When rhenium vanadium boride (ReVB2) (space group Amm2, orthorhombic) is calculated with r²SCAN, the E_f is -0.6 eV/atom.
We ran PET-OMAD-S (machine-learned potential) on NaLiH2S2 (space group C2) and found that its volume is 18 Å³ per atom.